DFT results

Task: estimate the r2SCAN+U result for La₃MgAlO₇ [#173].
Answer: incompressibility 111 GPa

Q: What does revTPSS give for KHf₄Nb₂N₉ [#12]?
A: The atomic volume is 15.7 Å³ per atom.

Task: estimate the DFT (r2SCAN) result for Mg₃Ga₄Al₂Te₁₂ [#5].
Answer: G 17 GPa and Young modulus 42 GPa

Task: estimate the r2SCAN+rVV10 result for Sr3La4O3 [I4/mmm].
Answer: surface energy of the most stable facet and termination 0.66 J/m² and work function Φ for the most stable facet and termination 3.01 eV

Q: What does DFT (r2SCAN) give for K3Cr2V2F13 [I4/mmm]?
A: The atomic volume is 12.8 Å³ per atom.

Task: estimate the HSE06 with spin-orbit coupling result for Cu2ZnSiSe4 [Pmn21].
Answer: computed Eg 1.64 eV
In the lab, it shows a band gap of 2.2 eV (wurtz-stannite, indirect, E parallel to c, extrapolated to 0 K).

Q: What does DFT (r2SCAN) give for α-sodium iridate?
A: The E_f is -1.37 eV atom⁻¹.

Q: What does r2SCAN+rVV10 give for PaO(OH)₃·2H₂O [#8] (non-spin-polarized)?
A: The computed min. direct gap is 3.52 eV.

Task: estimate the r2SCAN+rVV10 result for DyTiO3Cl [C2/m].
Answer: incompressibility 108 GPa

Task: estimate the DD-r2SCANH with spin-orbit coupling result for chalcopyrite CuGaS2 [I-42d].
Answer: DD-r2SCANH minimum direct gap minus fundamental gap 0.00 eV

Q: What does DFT-PBEsol give for Hf₉C₈O₂ [#166]?
A: The atomic volume is 12.1 Å³ per atom.

Task: estimate the DFT-PBEsol result for NiGaSn [#166].
Answer: net magnetization 0.00 μ_B/atom

Task: estimate the DFT (r2SCAN) result for InGaTe₃ [#8].
Answer: E_f -0.42 eV atom⁻¹

Task: estimate the the study of a defect in DD-RSH-CAM (with r2SCAN+rVV10's lattice and size correction) result for Hᵢ in AlTeBr₇ [#7].
Answer: depth of the hydrogen interstitial donor level below the conduction band edge, from DD-RSH-CAM 2.92 eV, defect acceptor ionization energy EA − EV from DD-RSH-CAM 3.04 eV, deepest defect level from the nearest band edge (DD-RSH-CAM) 2.16 eV and ΔE_form(H_i, q = +1, EF = E_VBM) from DD-RSH-CAM with a H₂(g) reservoir -0.88 eV

Task: estimate the QSGW with the vertex result for Na₂Ba₄(O₂)₅ [#12].
Answer: bandgap Eg (QSGW + vertex) 6.48 eV and smallest direct gap in vertex-corrected quasiparticle self-consistent GW 6.48 eV

Q: What does DFT (r2SCAN) give for TaWSi₄(112̄2) [#181]?
A: The workfunction is 4.43 eV.